α-cristobalite SiO2(101) with 4.9 single silanols per nm², etch step (*O)Si(CH3)3 + HF(g) → *OH + SiF(CH3)3(g) (HF breaking the last Si-O back bond), 1.63 nm² cell by rev-vdW-DF2//r2SCAN+rVV10 (remark: r2SCAN+rVV10 missed its lab check on barriers; a lower path may exist) → E_a (from the adsorbed state) 1.37 eV, energy of the transition state with respect to the infinitely separated reactants 0.71 eV, reverse activation energy relative to the adsorbed products 1.36 eV
Si(111) with a monolayer of H (one on each outermost Si atom), etch step (*Si)3Si• + SF4(g) → (*Si)3SiF + SF3(g) (the dangling bond taking F from SF4), A_cell = 1.15 nm² by rev-vdW-DF2//r2SCAN+rVV10 (remark: r2SCAN+rVV10 missed its lab check on barriers; semilocal DFT tends to lower or remove radicals' barriers) → E_a (from the adsorbed state) 0.32 eV, energy of the transition state with respect to the infinitely separated reactants -0.24 eV, reverse activation energy relative to the adsorbed products 1.73 eV, effective activation energy E_a,eff (largest rise from any state to any subsequent state, desorption included) 0.32 eV